Mg2Cd4Se5S [P1] (on the lattice of Mg2Hg4Se5S) was studied in DFT (PBEsol), where its hole mass (harmonic mean over directions) equals 0.325 m_e.

Within GFN1-xTB (tight binding), MgTi2O4 [Fd-3m] (-1.2% biaxial strain in the (111) plane) is found to have a density of states within about 0.4 eV of the Fermi level of 1.073 states/eV per atom, an energy relative to the unstrained cell of 1.701 meV/atom and a mean in-plane stress, positive in tension of -2.768 GPa.

NiIr2Cu3 [Pmmm] was studied in DFT (PBEsol), where its formation energy equals 0.11 eV/atom.

Within DFT (r2SCAN), MgGeO3 [P21/m] (+1.5% uniaxial strain along [010]) is found to have an electron effective mass of 0.39 m_e.